Calculations on bismuth replacing germanium (Bi_Ge) (5-fold site) in Y2TaPt4Ge3 (space group #21) (1 in 9) with PBEsol yield an a of 5.992 Å, a cell parameter along the b axis of 5.801 Å, a lattice parameter c of 10.86 Å, a mean distance between the dopant and its 5 nearest neighbours of 2.737 Å and a relative change in volume per atom of 2.727 %.
Calculations on a neutral aluminum monovacancy (V_Al) in GaAlBN3 (space group #4) (36-atom cell) with r²SCAN+D4 (remark: doubtful: the cell isn't fully relaxed) yield a total magnetization of the cell of 3 Bohr magnetons and a maximum local spin moment of 0.519 Bohr magnetons.
Calculations on a neutral tellurium antisite on the palladium site (Te_Pd) in Pd2Te3 (space group #166) (35-atom cell) with r²SCAN+SOC yield a density of states within about 0.4 eV of the Fermi energy of 0.518 states/eV per atom.
Calculations on the (11-20) surface of Sc2SnN (space group P63/mmc) (8.2 Å film) with MS0 yield a density of states within about 0.2 eV of the Fermi energy of 0.586 states/eV per atom.
With PBEsol, we obtain for a neutral Si vacancy (next to 3 Hf, 5 Si and 2 Ti) in Hf2Ti2GeSi7 (space group C2) (24-atom cell, from the pure elements) an energy of formation of 2.79 eV.
With PBEsol, we obtain for AgCu (space group P21/m) a mean atomic volume of 14.1 Å³ per atom.
Calculations on a MgAgBi(001) slab (space group #129) (13.7 Å film) with r2SCAN yield a surface energy of 0.30 J m⁻².
With PBEsol, we obtain for an ordered Mg0.5Zn0.5S(001) slab (space group #62) (20.6 Å film) a surface energy of 0.55 J m⁻².
With HSE06, we obtain for an ordered MoGe0.5Si1.5(110) slab (space group #99) (9.1 Å film) a computed Eg of 0.00 eV.
With HSE12, we obtain for the (110) surface of IrRhZnGa (space group F-43m) (8.5 Å film) a computed Eg of 0.00 eV.
Calculations on a Hf2ZnC(10-10) slab (space group #194) (5.6 Å film) with LDA yield a density of states within about 0.2 eV of the Fermi energy of 0.823 states/eV per atom.
Calculations on the (010) surface plane of AgF2 (silver(II) fluoride) (space group #60) (15.9 Å film) with r2SCAN yield a surface energy of 0.86 J m⁻².
Calculations on Pt2Se3 (space group C2/m) with GFN1-xTB (tight binding) yield a density of states within about 0.4 eV of the Fermi energy of 0.505 states/eV per atom.
Calculations on arsenic replacing nitrogen (As_N) (site 3 of 4) in InAl2N2P (space group #8) (1 in 12) with r2SCAN yield an a of 12.92 Å, a cell parameter along the b axis of 3.548 Å, a lattice parameter c of 8.394 Å, a mean distance between the dopant and its 4 nearest neighbours of 2.410 Å and a relative change in volume per atom of 4.303 %.
With PBEsol, we obtain for a neutral Tb vacancy in TbCuAs2 (space group P4/nmm) (32-atom cell) a mean outward relaxation of the nearest neighbours around the defect of -0.030 Å and a maximum host-atom displacement of 0.046 Å.
With PBEsol, we obtain for YRu4P2 (space group P42/mnm) a C33 of 393.3 GPa, a C44 of 75.21 GPa, a polycrystalline Poisson's ratio ν (Hill average) of 0.335, a speed of sound (longitudinal, polycrystalline) of 6.266 km s⁻¹, a polycrystalline shear wave velocity of 3.119 km s⁻¹ and a Debye temperature from elastic wave velocities of 426.0 K.
Calculations on Mg2Pd4AuBi (space group #166) with HSE06 (remark: doubtful: it includes the strain energy of another functional's geometry) yield a ΔEf of -0.64 eV atom⁻¹.
Calculations on hafnium replacing titanium (Hf_Ti) in TiNb4WC4 (space group #2) (1 in 4) with OFR2 (remark: doubtful: it includes the strain energy of another functional's geometry) yield a substitution energy E_sub of 0.17 eV.
With r2SCAN, we obtain for iron replacing rhodium (Fe_Rh) (13-fold site) in Mg5Rh6P (space group #12) (1 in 12) a density of states within about 0.4 eV of the Fermi energy of 0.290 states/eV per atom, a spin polarization P close to the Fermi level of -10.47 %, a total magnetization of the cell of 3.463 Bohr magnetons and a maximum local spin moment of 3.197 Bohr magnetons.
With r2SCAN, we obtain for tin replacing arsenic (Sn_As) (site 1 of 3) in ScAs3S6 (space group #11) (1 in 12) (remark: doubtful: it includes the strain energy of another functional's geometry) a substitution energy E_sub of -0.37 eV.
Calculations on Cs2NbI6 (space group #225) with r2SCAN yield an a of 11.65 Å, a mass per unit volume of 4.699 g cm⁻³, an avg. NN distance rNN of 3.101 Å and an average nearest-neighbor distance around Cs (CN = 12) of 4.122 Å.
Calculations on an ordered Hf2.5Ti0.5Rh2(110) slab (space group #123) (9.2 Å film) with HSEsol yield a vacuum work function of 4.09 eV.
With PET-OMat-S (machine-learned potential), we obtain for titanium replacing vanadium (Ti_V) (next to 3 Ge and 7 Si) in V2Mo2Ge3Si5 (space group #38) (1 in 6) a substitution energy E_sub of -0.15 eV.
Calculations on the (10-10) surface of CsMgBr3 (space group P63/mmc) (19.6 Å film) with HSE06 yield a surface energy of 0.08 J m⁻².
Calculations on CrIn2Se2S2 (space group #74) with BEEF-vdW yield a density of states within about 0.4 eV of the Fermi energy of 0.339 states/eV per atom, a spin polarization P close to the Fermi level of -5.78 % and a maximum local spin moment of 3.024 Bohr magnetons.
With r²SCAN+rVV10, we obtain for Hf2MoPtSi2 (space group #31) a ΔEf of -0.89 eV atom⁻¹.
Calculations on tin replacing aluminum (Sn_Al) (15-fold site) in Nb3CrAl2C2 (space group #156) (1 in 8) with r2SCAN yield a density of states within about 0.4 eV of the Fermi energy of 0.500 states/eV per atom.
Calculations on a ScWO4(010) slab (space group #65) (10.4 Å film) with MS-PBEl (remark: doubtful: it includes the strain energy of another functional's geometry) yield a surface energy of 0.63 J m⁻².
Calculations on phosphorus replacing germanium (P_Ge) (site 5 of 5) in ordered Ge2.5Si1.5C3 (space group #8) (1 in 20) with r2SCAN yield a density of states within about 0.4 eV of the Fermi energy of 0.148 states/eV per atom.
With r2SCAN, we obtain for YbNi4B (space group #191) a density of states within about 0.4 eV of the Fermi energy of 0.785 states/eV per atom.
With r2SCAN, we obtain for carbon replacing phosphorus (C_P) in SrPd3P (space group #6) (1 in 6) a substitution energy E_sub of 3.28 eV.
Calculations on a LiNbO3-type magnesium metastannate(11-20) slab (5.3 Å film) with HSE06 yield a computed minimum direct energy gap of 3.014 eV.